Relaxed structures from a DFT study of Pd on Ge's site in Ge4Se3S (P-1)

They can include metastable forms and reference structures, such as a clean host or a free molecule. Learned potentials proposed many of the starting structures, and made any amorphous part.

A periodic cell (Ge71PdS18Se54, charge -2), relaxed in r2SCAN+rVV10:
144
Lattice="7.2487 8.5952 -10.8559 7.1351 8.7137 10.8612 10.3895 -8.62 10.8881" pbc="T T T"
S 5.557 6.336 -7.059
Se 8.013 9.173 -7.15
Ge 7.952 6.648 -6.728
Ge 13.439 4.631 -4.082
Ge 7.52 4.665 -4.071
Ge 9.985 7.635 -4.105
Ge 12.27 10.456 -4.082
Se 4.196 4.996 -3.855
S 6.582 7.842 -3.921
Se 9.095 10.816 -3.931
Se 10.058 5.065 -3.843
S 12.374 8.015 -3.793
Se 9.454 7.984 -1.652
Se 4.719 2.159 -1.632
Se 10.584 2.182 -1.625
Se 7.118 5.076 -1.588
Se 12.978 5.098 -1.607
Ge 6.897 7.679 -1.59
Se 11.913 10.866 -1.595
Ge 9.334 10.539 -1.467
Ge 2.194 1.85 -1.427
Ge 13.932 1.835 -1.389
Ge 8.049 1.852 -1.419
Ge 4.622 4.701 -1.354
Ge 10.467 4.72 -1.355
Ge 12.832 7.648 -1.439
Ge 11.782 13.398 -1.427
Ge 6.118 1.039 1.347
Ge 17.785 1.082 1.281
Ge 11.995 1.03 1.445
Ge 8.518 3.905 1.439
Ge 10.869 6.823 1.364
Ge 16.772 6.779 1.446
Ge 13.315 9.664 1.446
Ge 15.691 12.539 1.355
Ge 14.385 3.906 1.479
Se 3.619 0.661 1.614
Se 9.475 0.661 1.641
Se 5.993 3.577 1.648
Se 8.363 6.449 1.623
Se 14.243 6.451 1.638
Se 16.658 9.341 1.645
Se 10.778 9.357 1.646
Se 13.174 12.203 1.63
Se 15.6 15.08 1.641
Se 11.853 3.577 1.66
Se 15.358 0.681 1.843
Se 17.725 3.54 1.883
S 4.158 -2.224 3.801
S 10.023 -2.241 3.818
Se 6.511 0.708 3.849
S 3.116 3.527 3.799
S 8.959 3.538 3.806
Se 5.398 6.495 3.833
S 7.854 9.328 3.765
S 13.759 9.306 3.813
Se 10.195 12.256 3.831
Se 12.326 0.716 3.938
S 14.7 3.631 3.852
Se 11.285 6.485 3.861
Se 17.132 6.513 3.933
Se 16.091 12.224 3.851
Ge 6.541 -1.836 4.141
Ge 3.242 1.1 4.115
Ge 9.055 1.111 4.133
Ge 5.484 3.94 4.131
Ge 11.34 3.927 4.142
Ge 7.917 6.906 4.105
Ge 13.819 6.879 4.129
Ge 10.23 9.707 4.12
Ge 16.155 9.651 4.135
Ge 12.725 12.634 4.12
Ge 12.408 -1.812 4.187
Ge 19.633 6.887 4.18
Ge 14.986 1.256 4.42
Ge 17.066 3.764 4.455
Pd 17.129 1.573 5.603
Ge 14.659 -1.051 6.704
Ge 10.968 1.825 6.746
Ge 19.403 4.671 6.725
Ge 7.584 4.771 6.749
Ge 12.389 10.533 6.742
Ge 12.076 -3.983 6.78
Ge 8.667 -0.994 6.752
Ge 13.426 4.787 6.765
Ge 9.917 7.569 6.754
Ge 15.752 7.599 6.779
Ge 18.255 10.53 6.765
Se 8.713 -3.553 7.041
Se 7.597 2.238 7.024
Se 12.436 7.976 7.036
Se 18.303 7.985 7.046
S 11.039 -0.621 7.085
Se 13.448 2.238 7.055
S 9.976 5.149 7.084
S 15.792 5.203 7.095
S 21.785 5.155 7.093
S 14.757 10.92 7.082
S 20.641 10.919 7.106
Se 16.421 2.24 8.863
Se 14.052 -0.675 9.191
Se 8.117 -0.638 9.226
Se 10.525 2.252 9.237
Se 7.064 5.132 9.231
Se 18.829 5.071 9.201
Se 9.465 8.027 9.245
Se 9.218 -6.42 9.268
Se 11.63 -3.525 9.272
Se 12.925 5.11 9.257
Se 15.344 8.023 9.272
Se 21.226 8.013 9.282
Ge 11.53 -0.967 9.437
Ge 16.297 4.644 9.447
Ge 9.122 -3.876 9.542
Ge 8.01 1.905 9.504
Ge 14.061 1.874 9.53
Ge 10.401 4.783 9.453
Ge 12.842 7.644 9.539
Ge 18.712 7.594 9.531
Ge 6.962 7.665 9.512
Ge 15.354 -1.804 12.218
Ge 14.305 3.981 12.217
Ge 20.178 4.006 12.222
Ge 12.969 -4.721 12.346
Ge 11.939 1.068 12.301
Ge 17.813 1.069 12.262
Ge 10.876 6.83 12.294
Ge 16.743 6.838 12.308
Ge 22.621 6.886 12.35
Se 12.849 -2.177 12.534
Se 15.281 0.743 12.496
Se 11.798 3.609 12.494
Se 17.666 3.609 12.48
Se 14.211 6.517 12.521
Se 20.089 6.543 12.555
S 12.382 0.731 14.675
Se 14.715 3.643 14.72
Ge 14.76 1.089 14.987
Ge 11.356 4.057 14.987
Ge 17.24 4.053 14.98
Ge 14.425 -1.032 17.644
Ge 16.886 1.935 17.636
Se 16.951 -0.611 17.899
S 19.262 2.3 17.956

A periodic cell (Ge71PdS18Se54, charge -2), relaxed in r2SCAN+rVV10:
144
Lattice="7.2487 8.5952 -10.8559 7.1351 8.7137 10.8612 10.3895 -8.62 10.8881" pbc="T T T"
Se 8.03 9.154 -7.17
S 5.565 6.327 -7.067
Ge 7.961 6.634 -6.738
Ge 7.526 4.654 -4.08
Ge 10.002 7.619 -4.114
Ge 12.299 10.427 -4.1
Se 4.202 4.996 -3.863
S 6.583 7.852 -3.929
Se 9.083 10.807 -3.941
Se 10.065 5.052 -3.85
S 12.394 7.99 -3.799
Se 9.465 7.967 -1.661
Se 4.723 2.152 -1.638
Se 10.59 2.165 -1.633
Se 7.121 5.074 -1.599
Se 12.99 5.079 -1.614
Ge 6.907 7.675 -1.599
Se 11.924 10.846 -1.614
Ge 9.346 10.521 -1.481
Ge 2.198 1.838 -1.433
Ge 8.054 1.843 -1.424
Ge 13.939 1.815 -1.395
Ge 4.626 4.696 -1.363
Ge 10.478 4.703 -1.362
Ge 12.846 7.627 -1.443
Ge 11.792 13.379 -1.438
Ge 6.131 1.027 1.338
Ge 17.794 1.071 1.267
Ge 15.698 12.524 1.346
Ge 12.004 1.02 1.436
Ge 8.527 3.895 1.432
Ge 10.875 6.813 1.357
Ge 16.776 6.769 1.441
Ge 13.318 9.656 1.438
Ge 14.389 3.899 1.471
Se 3.634 0.648 1.607
Se 9.487 0.651 1.638
Se 6.002 3.565 1.642
Se 8.369 6.438 1.616
Se 14.247 6.443 1.633
Se 10.782 9.347 1.637
Se 16.663 9.329 1.642
Se 13.18 12.194 1.621
Se 15.611 15.064 1.631
Se 11.858 3.566 1.652
Se 15.368 0.67 1.831
Se 17.735 3.527 1.872
S 4.168 -2.239 3.795
S 10.034 -2.25 3.82
Se 6.524 0.694 3.839
S 3.123 3.514 3.795
S 8.968 3.528 3.801
S 14.706 3.621 3.841
Se 5.406 6.48 3.828
S 7.861 9.318 3.755
S 13.76 9.296 3.805
Se 10.202 12.246 3.824
Se 16.096 12.211 3.844
Se 12.342 0.707 3.931
Se 11.289 6.473 3.855
Se 17.137 6.495 3.927
Ge 6.552 -1.851 4.136
Ge 3.255 1.088 4.107
Ge 9.064 1.101 4.127
Ge 5.491 3.926 4.125
Ge 11.35 3.914 4.136
Ge 7.925 6.898 4.098
Ge 13.821 6.87 4.125
Ge 16.154 9.639 4.132
Ge 10.237 9.697 4.112
Ge 12.731 12.625 4.113
Ge 12.42 -1.822 4.184
Ge 19.638 6.871 4.178
Ge 14.999 1.246 4.4
Ge 17.074 3.75 4.44
Pd 17.147 1.555 5.573
Ge 8.684 -1.009 6.746
Ge 14.661 -1.046 6.708
Ge 10.994 1.809 6.743
Ge 19.398 4.658 6.723
Ge 7.598 4.752 6.736
Ge 9.922 7.556 6.747
Ge 12.39 10.525 6.739
Ge 6.199 -3.986 6.764
Ge 12.082 -3.996 6.777
Ge 13.442 4.767 6.767
Ge 15.762 7.575 6.775
Ge 18.261 10.511 6.756
Se 8.722 -3.57 7.037
Se 7.616 2.215 7.015
Se 12.441 7.967 7.029
Se 18.31 7.968 7.045
S 11.057 -0.637 7.084
Se 13.475 2.222 7.065
S 9.985 5.134 7.077
S 21.784 5.138 7.084
S 15.803 5.181 7.107
S 14.76 10.913 7.076
S 20.648 10.898 7.098
Se 16.427 2.235 8.962
Se 8.132 -0.66 9.22
Se 14.062 -0.685 9.2
Se 10.538 2.238 9.233
Se 7.074 5.109 9.22
Se 18.836 5.055 9.206
Se 9.472 8.014 9.237
Se 9.225 -6.441 9.261
Se 11.638 -3.54 9.269
Se 12.932 5.103 9.255
Se 15.347 8.017 9.266
Se 21.235 7.994 9.274
Ge 11.54 -0.983 9.439
Ge 10.408 4.769 9.448
Ge 9.131 -3.895 9.538
Ge 8.027 1.884 9.496
Ge 16.303 4.648 9.475
Ge 6.97 7.642 9.504
Ge 12.847 7.638 9.533
Ge 18.723 7.577 9.532
Ge 14.054 1.865 9.555
Ge 15.36 -1.814 12.215
Ge 17.809 1.066 12.248
Ge 14.313 3.967 12.21
Ge 20.18 3.994 12.215
Ge 12.981 -4.734 12.342
Ge 11.945 1.053 12.301
Ge 10.889 6.818 12.286
Ge 16.755 6.827 12.31
Ge 22.631 6.872 12.343
Se 12.857 -2.191 12.532
Se 15.281 0.731 12.503
Se 11.806 3.594 12.49
Se 17.67 3.604 12.486
Se 14.222 6.503 12.518
Se 20.098 6.53 12.551
S 12.386 0.714 14.676
Se 14.721 3.63 14.715
Ge 14.764 1.076 14.993
Ge 11.36 4.043 14.981
Ge 17.246 4.044 14.985
Ge 14.429 -1.051 17.634
Ge 16.893 1.921 17.627
Se 16.957 -0.626 17.893
S 19.27 2.286 17.948

A periodic cell (Ge31PdS8Se24, charge -2), relaxed in r2SCAN+rVV10 with forces of up to 0.13 eV/Å left:
64
Lattice="-11.7588 0.0165 -0.0215 3.5389 -2.9523 -10.8487 -3.7098 -11.5476 0.0072" pbc="T T T"
Ge -11.709 -13.419 -9.563
Ge -6.956 -7.601 -9.555
Ge -1.056 -7.629 -9.52
Ge -4.543 -4.741 -9.498
Ge -5.785 -13.432 -9.429
Ge -3.377 -10.56 -9.384
Ge -9.291 -10.53 -9.438
Ge 1.384 -4.776 -9.443
Se -2.413 -13.815 -9.298
Se -8.311 -13.771 -9.178
Se -5.897 -10.9 -9.179
Se -0.041 -10.892 -9.178
Se -9.437 -7.998 -9.199
Se -3.546 -8.02 -9.216
Se -7.054 -5.088 -9.193
Se -1.152 -5.11 -9.205
S -8.814 -10.879 -7.059
S -9.959 -5.085 -7.054
S -4.054 -5.111 -7.092
S -2.937 -10.878 -7.022
Se -6.508 -7.963 -7.039
Se -0.631 -7.985 -7.001
Se -7.593 -2.164 -7.042
Se -1.676 -2.201 -6.923
Ge -8.788 -13.289 -6.666
Ge -12.304 -10.512 -6.686
Ge -6.43 -10.491 -6.689
Ge -9.88 -7.498 -6.676
Ge -3.994 -7.505 -6.717
Ge -1.665 -4.747 -6.689
Ge -2.814 -13.31 -6.604
Ge -7.588 -4.674 -6.628
Pd -10.236 -1.664 -4.285
Ge 0.439 -3.969 -4.162
Ge -7.006 -12.631 -4.098
Ge -10.186 -9.826 -4.125
Ge -4.317 -9.677 -4.073
Ge -1.983 -7.008 -4.116
Ge -7.93 -6.917 -4.102
Ge -5.531 -3.882 -4.102
S -8.933 -3.734 -3.957
Se -10.13 -12.298 -3.913
S -7.797 -9.322 -3.772
Se -11.271 -6.658 -3.82
Se -5.416 -6.438 -3.838
S -3.156 -3.498 -3.784
Se -4.35 -12.166 -3.663
S -1.949 -9.379 -3.727
Se -11.864 -3.585 -1.65
Se -9.414 -0.705 -1.723
Se -10.683 -9.458 -1.607
Se -4.847 -9.286 -1.599
Se -8.356 -6.465 -1.614
Se -2.488 -6.404 -1.638
Ge -8.589 -3.892 -1.608
Se -6.045 -3.566 -1.633
Se -3.538 -0.645 -1.608
Ge -6.112 -0.996 -1.463
Ge -7.363 -9.661 -1.393
Ge -10.84 -6.931 -1.353
Ge -2.615 -3.876 -1.423
Ge -13.208 -9.808 -1.341
Ge -4.975 -6.764 -1.344
Ge -0.062 -1.073 -1.136

A periodic cell (Ge71PdS18Se54, charge -1, atomic moments summing to 0.8 μB), relaxed in r2SCAN+rVV10:
144
Lattice="7.2487 8.5952 -10.8559 7.1351 8.7137 10.8612 10.3895 -8.62 10.8881" pbc="T T T"
S 5.493 6.359 -7.064
Se 7.812 9.293 -7.001
Ge 7.873 6.761 -6.672
Ge 10.318 9.736 -6.683
Ge 13.432 4.62 -4.098
Ge 7.512 4.656 -4.078
Ge 10.005 7.606 -4.122
Ge 12.338 10.415 -4.117
Se 4.205 4.986 -3.859
Se 10.058 5.05 -3.855
S 6.6 7.834 -3.904
S 12.41 7.98 -3.803
Se 9.469 7.963 -1.662
Se 4.704 2.138 -1.624
Se 10.57 2.175 -1.623
Se 7.133 5.02 -1.584
Se 12.984 5.076 -1.616
Ge 6.916 7.62 -1.607
Se 11.885 10.841 -1.635
Ge 9.331 10.507 -1.499
Ge 2.182 1.833 -1.417
Ge 8.039 1.838 -1.432
Ge 13.93 1.835 -1.41
Ge 4.625 4.679 -1.36
Ge 10.464 4.712 -1.362
Ge 12.835 7.628 -1.44
Ge 11.805 13.384 -1.431
Ge 10.844 6.819 1.349
Ge 6.046 1.047 1.358
Ge 11.952 1.034 1.381
Ge 17.827 0.992 1.399
Ge 8.473 3.905 1.436
Ge 14.345 3.908 1.416
Ge 16.74 6.771 1.411
Ge 13.294 9.675 1.435
Ge 15.661 12.581 1.362
Se 11.827 3.572 1.65
Se 14.218 6.45 1.643
Se 8.334 6.45 1.622
Se 10.765 9.353 1.629
Se 13.149 12.216 1.636
Se 3.546 0.68 1.654
Se 9.444 0.67 1.652
Se 15.314 0.654 1.682
Se 17.728 3.525 1.745
Se 5.947 3.58 1.658
Se 16.664 9.304 1.683
Se 15.562 15.107 1.674
S 4.147 -2.237 3.808
S 10.025 -2.24 3.83
S 3.031 3.575 3.807
S 8.918 3.552 3.81
S 14.737 3.556 3.791
Se 5.374 6.503 3.83
S 7.843 9.326 3.768
S 13.724 9.311 3.809
Se 10.166 12.245 3.834
Se 6.466 0.705 3.859
Se 12.355 0.688 3.888
Se 17.134 6.431 3.937
Se 11.249 6.48 3.857
Se 16.061 12.228 3.865
Ge 6.525 -1.847 4.149
Ge 8.986 1.126 4.143
Ge 11.3 3.93 4.143
Ge 5.416 3.95 4.148
Ge 7.902 6.906 4.107
Ge 13.775 6.886 4.136
Ge 10.226 9.694 4.114
Ge 18.587 12.647 4.142
Ge 12.693 12.654 4.129
Ge 12.418 -1.868 4.171
Ge 14.873 1.109 4.19
Ge 17.065 3.91 4.204
Ge 19.693 6.857 4.178
Ge 16.107 9.687 4.165
Pd 17.115 3.27 6.602
Ge 8.675 -1.01 6.748
Ge 14.698 -1.049 6.7
Ge 10.988 1.794 6.739
Ge 15.784 7.574 6.744
Ge 12.372 10.522 6.745
Ge 12.09 -4.001 6.776
Ge 19.368 4.728 6.757
Ge 7.567 4.774 6.764
Ge 13.365 4.76 6.793
Ge 9.907 7.557 6.754
Ge 18.245 10.53 6.757
Se 19.424 2.213 6.894
Se 8.712 -3.568 7.024
Se 7.627 2.22 7.008
Se 13.498 2.215 7.005
Se 12.43 7.963 7.021
Se 18.301 7.977 7.035
S 11.059 -0.635 7.063
S 9.963 5.138 7.083
S 21.849 5.153 7.11
S 14.747 10.902 7.069
S 20.633 10.909 7.083
S 15.732 5.137 7.213
Se 16.465 2.284 8.968
Se 8.125 -0.665 9.229
Se 14.06 -0.669 9.197
Se 10.542 2.23 9.241
Se 15.34 8 9.23
Se 9.21 -6.429 9.257
Se 11.636 -3.538 9.261
Se 7.094 5.106 9.262
Se 12.893 5.098 9.274
Se 18.854 5.11 9.272
Se 9.476 8.006 9.25
Se 21.227 8.01 9.259
Ge 11.541 -0.979 9.42
Ge 9.124 -3.891 9.524
Ge 8.032 1.87 9.503
Ge 14.02 1.874 9.476
Ge 10.373 4.766 9.459
Ge 6.972 7.64 9.527
Ge 12.831 7.64 9.525
Ge 18.721 7.63 9.539
Ge 16.341 4.692 9.644
Ge 15.345 -1.791 12.198
Ge 14.289 3.982 12.231
Ge 20.165 3.981 12.209
Ge 12.99 -4.706 12.331
Ge 11.942 1.05 12.314
Ge 17.802 1.057 12.272
Ge 16.725 6.842 12.322
Ge 22.593 6.834 12.315
Ge 10.829 6.855 12.304
Se 12.833 -2.161 12.52
Se 15.273 0.748 12.484
Se 11.78 3.597 12.506
Se 17.65 3.604 12.486
Se 14.199 6.517 12.52
Se 20.068 6.513 12.53
S 12.379 0.697 14.685
Se 14.696 3.637 14.733
Ge 14.765 1.079 14.989
Ge 17.22 4.051 14.996
Ge 14.454 -1.064 17.633
Ge 16.891 1.923 17.635
Se 16.965 -0.621 17.906
S 19.27 2.286 17.957

A periodic cell (Ge31PdS8Se24, charge -1, atomic moments summing to 0.8 μB), relaxed in r2SCAN+rVV10:
64
Lattice="-11.7588 0.0165 -0.0215 3.5389 -2.9523 -10.8487 -3.7098 -11.5476 0.0072" pbc="T T T"
Ge -6.972 -7.662 -9.562
Ge -5.832 -13.462 -9.486
Ge -11.813 -13.38 -9.529
Ge -1.064 -7.682 -9.476
Ge -4.507 -4.827 -9.453
Ge -9.379 -10.596 -9.446
Ge -3.437 -10.573 -9.429
Ge 1.362 -4.752 -9.428
Se -5.965 -10.922 -9.254
Se -7.042 -5.126 -9.267
Se -8.366 -13.838 -9.247
Se -9.473 -8.055 -9.24
Se -3.579 -8.027 -9.237
Se -1.154 -5.137 -9.221
Se -2.483 -13.795 -9.017
Se -0.11 -10.927 -9
S -8.837 -10.941 -7.099
Se -6.541 -8.009 -7.061
S -9.941 -5.183 -7.092
S -4.065 -5.14 -7.086
S -3.11 -10.829 -7.028
Se -0.689 -7.997 -6.962
Se -7.559 -2.275 -7.032
Se -1.753 -2.209 -6.981
Ge -6.456 -10.552 -6.76
Ge -8.715 -13.348 -6.731
Ge -9.929 -7.593 -6.722
Ge -4.025 -7.551 -6.746
Ge -7.566 -4.837 -6.729
Ge -1.665 -4.747 -6.715
Ge -2.912 -13.186 -6.42
Ge -0.765 -10.609 -6.443
Pd -12.479 -12.835 -5.024
Ge -10.154 -9.786 -4.196
Ge -11.237 -3.999 -4.244
Ge -7.005 -12.6 -4.094
Ge -4.465 -9.639 -4.112
Ge -7.962 -6.875 -4.117
Ge -2.098 -6.839 -4.143
Ge -5.515 -3.889 -4.118
S -8.912 -3.766 -3.969
Se -10.021 -12.265 -3.949
Se -4.44 -12.182 -3.903
S -2.066 -9.231 -3.856
Se -11.334 -6.517 -3.873
S -7.815 -9.301 -3.79
Se -5.443 -6.442 -3.832
S -3.138 -3.485 -3.799
Se -9.387 -0.696 -2.474
Se -11.841 -3.548 -1.767
Se -10.777 -9.386 -1.727
Se -6.033 -3.538 -1.657
Ge -13.273 -9.879 -1.62
Se -4.896 -9.3 -1.594
Se -8.396 -6.454 -1.622
Se -2.506 -6.385 -1.639
Ge -8.587 -3.861 -1.613
Se -3.554 -0.633 -1.583
Ge -2.609 -3.83 -1.455
Ge -6.129 -0.989 -1.457
Ge 0.032 -1.027 -1.547
Ge -7.421 -9.65 -1.41
Ge -10.89 -6.863 -1.376
Ge -5.004 -6.764 -1.338

A periodic cell (Ge71PdS18Se54, charge -1, atomic moments summing to 0.8 μB), relaxed in r2SCAN+rVV10:
144
Lattice="7.2487 8.5952 -10.8559 7.1351 8.7137 10.8612 10.3895 -8.62 10.8881" pbc="T T T"
S 5.512 6.34 -7.04
Se 7.913 9.254 -7.002
Ge 7.896 6.68 -6.669
Ge 13.42 4.633 -4.097
Ge 7.501 4.663 -4.072
Ge 9.995 7.621 -4.115
Ge 12.296 10.441 -4.097
Se 9.131 10.829 -3.993
Se 4.171 4.969 -3.853
S 6.598 7.726 -3.923
Se 10.043 5.064 -3.849
S 12.385 8.008 -3.795
Se 9.448 7.976 -1.661
Se 4.68 2.152 -1.615
Se 10.562 2.182 -1.616
Se 7.114 5.039 -1.581
Se 12.976 5.097 -1.616
Ge 6.904 7.635 -1.584
Se 11.874 10.873 -1.609
Ge 9.302 10.521 -1.494
Ge 8.031 1.843 -1.412
Ge 2.158 1.851 -1.411
Ge 13.901 1.85 -1.395
Ge 10.458 4.72 -1.357
Ge 12.821 7.649 -1.432
Ge 11.748 13.408 -1.431
Ge 4.605 4.689 -1.341
Ge 11.999 1.042 1.433
Ge 6.055 1.057 1.354
Ge 17.751 1.108 1.399
Ge 8.485 3.918 1.425
Ge 10.839 6.84 1.351
Ge 16.745 6.802 1.412
Ge 13.285 9.698 1.42
Ge 15.649 12.607 1.355
Ge 14.369 3.926 1.468
Se 5.96 3.593 1.636
Se 11.839 3.583 1.647
Se 8.329 6.466 1.617
Se 14.216 6.474 1.632
Se 10.753 9.375 1.622
Se 16.653 9.353 1.627
Se 13.133 12.239 1.627
Se 3.548 0.694 1.664
Se 9.473 0.67 1.652
Se 15.558 15.139 1.675
Se 15.324 0.704 1.907
Se 17.693 3.572 1.892
S 4.147 -2.217 3.803
S 10.019 -2.232 3.816
S 3.089 3.576 3.805
S 8.921 3.559 3.799
S 7.835 9.342 3.776
S 13.73 9.336 3.791
Se 10.159 12.262 3.829
Se 16.061 12.252 3.847
Se 6.481 0.717 3.851
S 14.681 3.671 3.864
Se 11.251 6.501 3.852
Se 17.107 6.541 3.916
Se 12.355 0.726 3.95
Ge 6.532 -1.836 4.127
Ge 9.005 1.134 4.136
Ge 11.305 3.946 4.13
Ge 5.464 3.966 4.125
Ge 7.896 6.92 4.104
Ge 13.784 6.917 4.118
Ge 10.22 9.714 4.107
Ge 16.125 9.688 4.116
Ge 12.693 12.634 4.124
Ge 12.409 -1.832 4.177
Ge 3.193 1.162 4.184
Ge 19.624 6.914 4.163
Ge 14.9 1.329 4.466
Ge 17.041 3.894 4.47
Pd 17.092 1.644 5.866
Ge 14.664 -1.11 6.679
Ge 10.877 1.825 6.733
Ge 19.412 4.711 6.681
Ge 13.366 4.839 6.726
Ge 15.728 7.663 6.745
Ge 12.043 -3.99 6.779
Ge 8.63 -0.997 6.75
Ge 7.558 4.785 6.751
Ge 9.888 7.583 6.754
Ge 21.655 7.586 6.783
Ge 12.363 10.537 6.753
Ge 18.232 10.553 6.761
Se 8.694 -3.554 7.034
Se 7.606 2.241 7.021
Se 13.375 2.265 6.962
S 15.76 5.249 6.992
Se 12.412 7.982 7.031
Se 18.28 8.007 7.022
S 11.007 -0.611 7.06
S 9.948 5.162 7.075
S 21.769 5.169 7.077
S 14.731 10.909 7.089
S 20.623 10.925 7.095
Se 16.468 2.202 8.443
Se 14.041 -0.672 9.148
Se 8.105 -0.638 9.233
Se 10.533 2.257 9.242
Se 7.033 5.137 9.243
Se 12.909 5.111 9.233
Se 18.802 5.079 9.156
Se 9.448 8.026 9.25
Se 15.336 8.006 9.25
Se 9.186 -6.412 9.295
Se 11.611 -3.508 9.266
Ge 14.135 1.868 9.343
Ge 16.291 4.582 9.258
Se 21.2 8.02 9.277
Ge 11.51 -0.944 9.414
Ge 10.385 4.794 9.445
Ge 9.098 -3.864 9.541
Ge 8.018 1.9 9.518
Ge 12.828 7.64 9.536
Ge 18.679 7.604 9.51
Ge 6.937 7.668 9.522
Ge 15.337 -1.79 12.206
Ge 14.288 3.994 12.201
Ge 20.162 4.005 12.213
Ge 12.936 -4.696 12.344
Ge 11.93 1.091 12.283
Ge 17.819 1.061 12.283
Ge 16.735 6.843 12.305
Ge 10.831 6.87 12.305
Ge 22.599 6.906 12.364
Se 12.824 -2.146 12.52
Se 15.282 0.756 12.454
Se 11.771 3.637 12.481
Se 17.645 3.612 12.45
Se 14.201 6.531 12.498
Se 20.074 6.543 12.538
Se 15.764 -2.103 14.716
S 12.364 0.747 14.654
Se 14.693 3.654 14.712
Ge 14.752 1.1 14.953
Ge 11.336 4.068 14.976
Ge 17.222 4.056 14.958
Ge 16.85 1.951 17.661
Se 16.927 -0.597 17.906
S 19.232 2.304 17.967

A periodic cell (Ge31PdS8Se24, charge +2), relaxed in HSE06:
64
Lattice="-11.7588 0.0165 -0.0215 3.5389 -2.9523 -10.8487 -3.7098 -11.5476 0.0072" pbc="T T T"
Ge -11.789 -13.408 -9.464
Ge -5.82 -13.416 -9.475
Ge -1.072 -7.714 -9.476
Ge -6.971 -7.614 -9.543
Ge -9.357 -10.587 -9.426
Ge -3.457 -10.53 -9.444
Ge -4.476 -4.793 -9.385
Ge 1.383 -4.801 -9.368
Se -5.962 -10.903 -9.168
Se -9.465 -8.053 -9.188
Se -3.577 -8.015 -9.185
Se -8.312 -13.811 -9.119
Se -1.112 -5.198 -9.128
Se -7.004 -5.093 -9.142
Se -0.101 -10.955 -8.967
Se -2.435 -13.836 -8.925
S -8.856 -10.921 -7.075
S -9.947 -5.24 -7.057
S -3.068 -10.832 -7.032
Se -6.539 -7.986 -7.045
S -4.028 -5.146 -7.041
Se -7.554 -2.286 -6.967
Se -1.652 -2.21 -6.964
Se -0.662 -8.092 -6.949
Ge -6.508 -10.504 -6.692
Ge -9.889 -7.639 -6.697
Ge -4.027 -7.546 -6.689
Ge -1.645 -4.759 -6.652
Ge -8.72 -13.308 -6.623
Ge -7.571 -4.87 -6.637
Ge -2.928 -13.151 -6.482
Ge -0.751 -10.586 -6.53
Pd -8.695 -1.383 -4.907
Ge -10.223 -9.713 -4.183
Ge -11.247 -3.993 -4.212
Ge -4.487 -9.641 -4.104
Ge -7.94 -6.891 -4.13
Ge -2.086 -6.833 -4.136
Ge -5.465 -3.932 -4.1
Ge -6.99 -12.629 -4.014
Se -10.069 -12.255 -4.011
S -8.875 -3.674 -3.985
Se -4.464 -12.228 -3.949
S -2.089 -9.235 -3.881
Se -11.305 -6.504 -3.855
S -7.879 -9.309 -3.802
Se -5.419 -6.479 -3.824
S -3.103 -3.47 -3.762
Se -9.353 -0.739 -2.538
Ge -13.299 -9.898 -1.693
Se -10.815 -9.378 -1.724
Se -8.407 -6.398 -1.661
Se -11.816 -3.571 -1.734
Se -6.004 -3.551 -1.655
Se -4.936 -9.348 -1.594
Se -2.51 -6.416 -1.634
Ge -8.547 -3.822 -1.58
Ge 0.058 -1.065 -1.622
Se -3.603 -0.621 -1.56
Ge -6.152 -1.017 -1.462
Ge -7.468 -9.632 -1.432
Ge -10.896 -6.831 -1.36
Ge -2.596 -3.874 -1.417
Ge -5.009 -6.806 -1.337

A periodic cell (Ge31PdS8Se24, charge +1, net moment 1 μB), relaxed in HSE06:
64
Lattice="-11.7588 0.0165 -0.0215 3.5389 -2.9523 -10.8487 -3.7098 -11.5476 0.0072" pbc="T T T"
Ge -11.8 -13.388 -9.47
Ge -5.836 -13.424 -9.457
Ge -3.48 -10.533 -9.457
Ge -1.074 -7.708 -9.468
Ge -6.963 -7.619 -9.526
Ge -9.348 -10.584 -9.409
Ge -4.47 -4.797 -9.369
Ge 1.385 -4.791 -9.382
Se -5.987 -10.899 -9.195
Se -9.462 -8.048 -9.216
Se -3.587 -8.011 -9.194
Se -1.121 -5.175 -9.164
Se -6.997 -5.093 -9.161
Se -8.333 -13.816 -9.132
Se -2.458 -13.813 -8.969
Se -0.106 -10.934 -8.993
S -8.857 -10.904 -7.062
S -9.939 -5.222 -7.064
S -3.1 -10.848 -7.046
Se -6.544 -7.971 -7.031
S -4.027 -5.145 -7.028
Se -7.567 -2.272 -6.971
Se -0.668 -8.075 -6.934
Se -1.674 -2.208 -6.942
Ge -6.489 -10.499 -6.709
Ge -9.884 -7.631 -6.709
Ge -4.021 -7.549 -6.698
Ge -7.57 -4.861 -6.652
Ge -1.634 -4.77 -6.684
Ge -8.731 -13.297 -6.632
Ge -0.779 -10.58 -6.551
Ge -2.937 -13.173 -6.518
Pd -8.694 -1.369 -4.897
Ge -10.206 -9.748 -4.177
Ge -11.234 -3.988 -4.216
Ge -4.482 -9.634 -4.085
Ge -7.938 -6.902 -4.122
Ge -2.085 -6.827 -4.124
Ge -5.462 -3.935 -4.091
Se -10.066 -12.293 -3.995
S -8.867 -3.689 -3.979
Ge -3.258 -1.093 -4.035
Se -4.45 -12.206 -3.926
S -2.077 -9.228 -3.868
Se -11.298 -6.501 -3.867
S -7.862 -9.323 -3.787
Se -5.419 -6.485 -3.819
S -3.096 -3.497 -3.758
Se -9.359 -0.727 -2.516
Ge -13.287 -9.891 -1.677
Se -10.805 -9.38 -1.713
Se -11.811 -3.561 -1.742
Se -4.929 -9.341 -1.58
Se -8.4 -6.411 -1.648
Se -2.499 -6.425 -1.624
Ge -8.546 -3.842 -1.579
Se -6.001 -3.563 -1.637
Ge 0.059 -1.053 -1.604
Se -3.617 -0.642 -1.565
Ge -7.46 -9.651 -1.415
Ge -10.892 -6.833 -1.373
Ge -2.59 -3.878 -1.415
Ge -6.16 -1.035 -1.449
Ge -5.005 -6.8 -1.329
